DFT results

At the hybrid DFT (HSE06) level, V_O + 2 H near the a-La₂O₃/a-SiO₂ interface (distance from interface 1 into the amorphous SiO₂: 6.0 Å) (remark: one site in one model; the passivant doesn't stay bonded at the defect; the defect moves or rebonds away from this site; its rebonding leaves an atom further out short of a bond; this method missed its lab check) shows an isotropic Si-29 hyperfine coupling of the atom with the most spin (charge state +3) of -1543.9 MHz.
At the hybrid DFT (HSE06) level, a near-interface V_Si decorated with H at the Si₄O₅N₂–Si(001) interface (distance from interface 1 into the Si: 1.0 Å) (remark: one site in one model; the defect moves or rebonds away from this site; this method missed its lab check) shows an isotropic Si-29 hyperfine coupling of the atom with the most spin (charge state 0) of -262.8 MHz.
At the hybrid DFT (HSE06) level, an N vacancy with added H and F near the interface of Si3N4 on Si(001) (distance from interface 1 into the Si: 0.1 Å) (remark: one site in one model; this method missed its lab check) shows an isotropic Si-29 hyperfine coupling of the atom with the most spin (charge state 0) of -245.0 MHz.
At the hybrid DFT (HSE06) level, interstitial H near the interface of HfO2/SiO2 on Si(110) (0.6 Å into the Si from interface 1, the upper (110) face of Si against SiO2, bonded to 1 Si at charge +1, bonded to 1 Si at charge -1) (remark: one site in one model; this method missed its lab check) shows an isotropic Si-29 hyperfine coupling of the atom with the most spin (charge state 0) of -32.6 MHz.
According to hybrid DFT (HSE06), a silicon dangling bond with C_2O back-bonds near the interface of a SiO₂ layer on 3C-SiC(001) (0.7 Å into the 3C-SiC from interface 1) (remark: one site in one model; this method missed its lab check) has an isotropic Si-29 hyperfine coupling of the atom with the most spin (charge state 0) of -781.8 MHz.
At the hybrid DFT (HSE06) level, a near-interface Si vacancy in SiO₂/Si(111) (Δz = 4.9 Å into Si from interface 1, site with coordination 4 (all Si)) (remark: one site in one model; this method missed its lab check) shows an isotropic Si-29 hyperfine coupling of the atom with the most spin (charge state -1) of -333.7 MHz.
At the hybrid DFT (HSE06) level, an O vacancy near the interface of Al2O3/SiO2 on Si(001) (1.4 Å into the amorphous SiO2 from interface 4, the lower (001) face of Si against SiO2, at a site bonded to 2 Si) (remark: one site in one model; this method missed its lab check) shows an isotropic Si-29 hyperfine coupling of the atom with the most spin (charge state -1) of -869.4 MHz.
At the hybrid DFT (HSE06) level, nitrogen vacancy near the Si₂N₂O/Si(001) interface (distance to interface 1 = 1.4 Å, in a-Si₂N₂O, Si coordination number 3) (remark: one site in one model; this method missed its lab check) shows an isotropic Si-29 hyperfine coupling of the atom with the most spin (charge state 0) of -961.9 MHz.
At the hybrid DFT (HSE06) level, a Ge vacancy near the interface of HfO₂/SiO₂ on Si₀.₅Ge₀.₅(001) strained in-plane to Si (site 1.7 Å inside Si₀.₅Ge₀.₅ from interface 1, where the upper (001) face of Si₀.₅Ge₀.₅ meets SiO₂, with 4 Si nearest neighbours) (remark: one site in one model; this method missed its lab check) shows an isotropic Si-29 hyperfine coupling of the atom with the most spin (charge state -1) of -511.8 MHz.
According to hybrid DFT (HSE06), H_i near the interfaces of the ZrO₂/SiO₂/Si(001) stack (1.3 Å into the amorphous SiO2 from interface 1, the upper (001) face of Si against SiO2, bonded to 1 O at charge +1, bonded to 1 Si at charge -1) (remark: one site in one model; its rebonding leaves an atom further out short of a bond; this method missed its lab check) has an isotropic Si-29 hyperfine coupling of the atom with the most spin (charge state 0) of -225.2 MHz.
At the hybrid DFT (HSE06) level, V_Ge near the interface of Si₀.₅Ge₀.₅ grown pseudomorphically on Si(001) (2.1-Å depth into Si₀.₅Ge₀.₅ relative to interface 1, bonded to 4 Si atoms) (remark: one site in one model; this method missed its lab check) shows an isotropic Si-29 hyperfine coupling of the atom with the most spin (charge state -1) of -389.5 MHz.
According to hybrid DFT (HSE06), the near-interfacial N_Si defect with H incorporated in HfO₂-on-Si(001) (depth 8.2 Å in the Si, lower (001) face against HfO₂, interface 2) (remark: one site in one model; this method missed its lab check) has an isotropic Si-29 hyperfine coupling of the atom with the most spin (charge state +1) of -96.4 MHz.
At the hybrid DFT (HSE06) level, nitrogen vacancy near the a-Al₂O₃/a-Si₃N₄ interface (distance to interface 2 = 1.8 Å, in a-Si₃N₄, Si coordination number 3) (remark: one site in one model; this method missed its lab check) shows an isotropic Si-29 hyperfine coupling of the atom with the most spin (charge state +2) of -705.8 MHz.
At the hybrid DFT (HSE06) level, a Si vacancy with added 2 H near the interface of pseudomorphic Si0.75Ge0.25 on Si(001) (distance from interface 1 into the Si: 3.4 Å) (remark: one site in one model; this method missed its lab check) shows an isotropic Si-29 hyperfine coupling of the atom with the most spin (charge state +1) of -206.3 MHz.